With r²SCAN, we obtain for Tl2AgF6 in P42/mnm, No. 136 an interband ε2 at 0.5 eV of 0.05, an interband ε2 at 0.75 eV of 0.05, an interband ε2 at 1 eV of 2.2, an interband ε2 at 1.25 eV of 4.2, an interband ε2 at 1.5 eV of 2.5 and an interband ε2 at 2 eV of 1.3.
With r²SCAN, we obtain for MnRh in Cmmm, No. 65 an interband ε2 at 3 eV of 23 and an interband ε2 at 5 eV of 6.9.
With r²SCAN, we obtain for YPt4Al3 in R-3m, No. 166 an interband ε2 at 3 eV of 6.8 and an interband ε2 at 5 eV of 6.6.
Calculations on Ba2Pd4In3Sn in P-4m2, No. 115 with r²SCAN yield an interband ε2 at 0.5 eV of 83, an interband ε2 at 0.75 eV of 47, an interband ε2 at 1 eV of 40, an interband ε2 at 1.25 eV of 29, an interband ε2 at 1.5 eV of 22 and an interband ε2 at 2 eV of 10.
Calculations on Y2Pd2Pt4B in I4/mmm, No. 139 with r²SCAN yield an interband ε2 at 3 eV of 15 and an interband ε2 at 5 eV of 9.8.
Calculations on La8Ir3AuTe4 in R-3m, No. 166 with r2SCAN+rVV10 yield an interband ε2 at 0.5 eV of 20, an interband ε2 at 0.75 eV of 14, an interband ε2 at 1 eV of 11, an interband ε2 at 1.25 eV of 11, an interband ε2 at 1.5 eV of 6.7 and an interband ε2 at 2 eV of 5.4.
With r2SCAN+rVV10, we obtain for La4Bi3As in Cmmm, No. 65 an interband ε2 at 3 eV of 11 and an interband ε2 at 5 eV of 11.
With r²SCAN, we obtain for La2Zn in Cmcm, No. 63 an interband ε2 at 3 eV of 8.4 and an interband ε2 at 5 eV of 4.6.
Calculations on Au6Zn5Sn in P2/m, No. 10 with r²SCAN yield an interband ε2 at 3 eV of 8.3 and an interband ε2 at 5 eV of 3.7.
With r²SCAN, we obtain for Sr2Cu3AgAs4 in P-4m2, No. 115 an interband ε2 at 3 eV of 9.8 and an interband ε2 at 5 eV of 8.0.
Calculations on SrMgPt2Al in I-4m2, No. 119 with r²SCAN yield an interband ε2 at 3 eV of 8.6 and an interband ε2 at 5 eV of 3.8.
Calculations on Sc2Rh3In in P-3m1, No. 164 with r²SCAN yield an interband ε2 at 0.5 eV of 78, an interband ε2 at 0.75 eV of 74, an interband ε2 at 1 eV of 49, an interband ε2 at 1.25 eV of 35, an interband ε2 at 1.5 eV of 21 and an interband ε2 at 2 eV of 13.
With r²SCAN, we obtain for Sc4Co3Zn in P4/mmm, No. 123 an interband ε2 at 3 eV of 15 and an interband ε2 at 5 eV of 7.2.
With r²SCAN, we obtain for Ba2Cu3GaSn4 in P-4m2, No. 115 an interband ε2 at 0.5 eV of 71, an interband ε2 at 0.75 eV of 31, an interband ε2 at 1 eV of 18, an interband ε2 at 1.25 eV of 13, an interband ε2 at 1.5 eV of 14 and an interband ε2 at 2 eV of 15.
With r²SCAN, we obtain for Mg3RhIn3 in C2/m, No. 12 an interband ε2 at 0.5 eV of 86, an interband ε2 at 0.75 eV of 61, an interband ε2 at 1 eV of 48, an interband ε2 at 1.25 eV of 37, an interband ε2 at 1.5 eV of 34 and an interband ε2 at 2 eV of 24.
Calculations on Ca2Au4Zn3In in P-4m2, No. 115 with r²SCAN yield an interband ε2 at 0.5 eV of 100, an interband ε2 at 0.75 eV of 79, an interband ε2 at 1 eV of 46, an interband ε2 at 1.25 eV of 26, an interband ε2 at 1.5 eV of 19 and an interband ε2 at 2 eV of 10.
With r²SCAN, we obtain for MoNi2Rh in Pmm2, No. 25 an interband ε2 at 0.5 eV of 84, an interband ε2 at 0.75 eV of 73, an interband ε2 at 1 eV of 57, an interband ε2 at 1.25 eV of 45, an interband ε2 at 1.5 eV of 47 and an interband ε2 at 2 eV of 45.
With r²SCAN, we obtain for La6InGa5 in Immm, No. 71 an interband ε2 at 0.5 eV of 11, an interband ε2 at 0.75 eV of 29, an interband ε2 at 1 eV of 50, an interband ε2 at 1.25 eV of 51, an interband ε2 at 1.5 eV of 40 and an interband ε2 at 2 eV of 25.
With r²SCAN, we obtain for Pd8Sn2S in Immm, No. 71 an interband ε2 at 3 eV of 9.1 and an interband ε2 at 5 eV of 6.0.
With r²SCAN, we obtain for Sc4Zn3In in R-3m, No. 166 an interband ε2 at 3 eV of 13 and an interband ε2 at 5 eV of 7.4.
Calculations on SrMgIrGe2 in I-4m2, No. 119 with r²SCAN yield an interband ε2 at 3 eV of 11 and an interband ε2 at 5 eV of 8.4.
With r²SCAN, we obtain for Au2Bi in I4/mmm, No. 139 an interband ε2 at 0.5 eV of 24, an interband ε2 at 0.75 eV of 24, an interband ε2 at 1 eV of 38, an interband ε2 at 1.25 eV of 49, an interband ε2 at 1.5 eV of 45 and an interband ε2 at 2 eV of 40.
With r²SCAN, we obtain for Pd3Pt5 in P4/mmm, No. 123 an interband ε2 at 3 eV of 11 and an interband ε2 at 5 eV of 4.3.
With r²SCAN, we obtain for Zn8GaAl6 in P-3, No. 147 an interband ε2 at 3 eV of 8.1 and an interband ε2 at 5 eV of 1.6.
With r²SCAN, we obtain for Ba2Au4Ga3Al in P-4m2, No. 115 an interband ε2 at 3 eV of 6.5 and an interband ε2 at 5 eV of 6.0.
With r²SCAN, we obtain for La2TaPt4Ge3 in P-4m2, No. 115 an interband ε2 at 3 eV of 16 and an interband ε2 at 5 eV of 9.3.
Calculations on Ta5Ga2As in Fmmm, No. 69 with r²SCAN yield an interband ε2 at 0.5 eV of 65, an interband ε2 at 0.75 eV of 44, an interband ε2 at 1 eV of 33, an interband ε2 at 1.25 eV of 27, an interband ε2 at 1.5 eV of 28 and an interband ε2 at 2 eV of 23.
Calculations on WMo2MnB4 in Amm2, No. 38 with r²SCAN yield an interband ε2 at 0.5 eV of 69, an interband ε2 at 0.75 eV of 48, an interband ε2 at 1 eV of 39, an interband ε2 at 1.25 eV of 33, an interband ε2 at 1.5 eV of 31 and an interband ε2 at 2 eV of 26.
Calculations on BiNi2Te2 in R-3m with r2SCAN+rVV10 yield an interband ε2 at 3 eV of 12 and an interband ε2 at 5 eV of 5.6.
Calculations on CuZnTe2 in R3m, No. 160 with r2SCAN+rVV10 yield an interband ε2 at 0.5 eV of 26, an interband ε2 at 0.75 eV of 19, an interband ε2 at 1 eV of 11, an interband ε2 at 1.25 eV of 3.8, an interband ε2 at 1.5 eV of 1.5 and an interband ε2 at 2 eV of 0.57.
Calculations on Ni3Ga in Pm-3m with r²SCAN yield an interband ε2 at 0.5 eV of 28, an interband ε2 at 0.75 eV of 60, an interband ε2 at 1 eV of 70, an interband ε2 at 1.25 eV of 55, an interband ε2 at 1.5 eV of 44 and an interband ε2 at 2 eV of 24.
With r²SCAN, we obtain for tricopper silicide in Imm2, No. 44 an interband ε2 at 3 eV of 13 and an interband ε2 at 5 eV of 7.7.